Rb2AlH5 (P4/mmm) was studied in r2SCAN, under hydrostatic pressure, where its hydrostatic bulk modulus equals 20 GPa. LiNbO3-type ZnSnO3 (R3c) was studied in r2SCAN, under hydrostatic pressure, where its hydrostatic bulk modulus equals 193.1 GPa. VMn3P4 (Pm) was studied in r2SCAN, under hydrostatic pressure, where its hydrostatic bulk modulus equals 44 GPa. Within r2SCAN, under hydrostatic pressure, cubic antiperovskite Sr$_3$BiN is found to have a hydrostatic bulk modulus of 47.8 GPa.